the strontium tungsten oxide Sr$_2$W$_3$O$_8$ (C2/m, No. 12) (-1.2% (010) biaxial strain) was studied in hybrid DFT (HSE06), where its calculated band gap equals 0.00 eV. Within hybrid DFT (HSE06), BaSr$_2$RuSb$_2$O$_6$ (P3m1, No. 156) (+3% (0001) biaxial strain) is found to have a calculated band gap of 0.00 eV. SrLaRu2Ge2 (P4mm) (+2.25% shear strain between [100] and [001]) was studied in optB88-vdW, where its calculated band gap equals 0.00 eV. Within HSEsol, CrRu$_2$MgZn intermetallic (Pmmn, No. 59) (+0.75% (100) biaxial strain) is found to have a calculated band gap of 0.00 eV. Within r²SCAN-L, TiTaRu$_2$Al$_4$ intermetallic (P4mm, No. 99) is found to have a calculated band gap of 0.00 eV. Within HSE06+D3(BJ), C$_2$H$_6$Cl$_2$SO (P2$_1$, No. 4) is found to have a calculated band gap of 3.73 eV. Within rev-vdW-DF2, SnClI (Pnma) (+1% uniaxial strain along [010], other dimensions held) is found to have a calculated band gap of 2.29 eV. Within PBE0, ordered Mg$_{0.25}$Hg$_{0.25}$Zn$_{0.5}$Te (C2, No. 5) is found to have a calculated band gap of 2.34 eV. Within PBEsol+DMFT, the manganese zinc fluoride MnZnF$_4$ (P2$_1$2$_1$2, No. 18) is found to have a calculated band gap of 5.33 eV. Within DFT (r2SCAN), Mo$_4$Co$_3$Ir intermetallic (Pmm2, No. 25) (6 GPa) is found to have a calculated band gap of 0.00 eV. the francium rubidium potassium chloride FrRbK$_2$Cl$_4$ (P2/m, No. 10) was studied in hybrid DFT (HSE06), where its calculated band gap equals 5.95 eV. Within hybrid DFT (HSE06), Ba$_4$SbTe$_2$I (I4/mmm, No. 139) is found to have a calculated band gap of 1.23 eV. Zr2OsCo (R-3m) (-3% biaxial strain in the (110) plane) was studied in HISS (remark: not the ground state), where its calculated band gap equals 0.00 eV. ordered Cu$_2$HgSi$_{0.5}$Ge$_{0.5}$S$_4$ (Amm2, No. 38) was studied in HSE12s, where its calculated band gap equals 1.54 eV. Within hybrid DFT (HSE06), Ga$_3$Al$_3$P$_4$As$_2$ (P3m1, No. 156) is found to have a calculated band gap of 2.10 eV. SrPtGa2Si (I4mm) (at 10 GPa) was studied in DFT (LDA), where its calculated band gap equals 0.00 eV.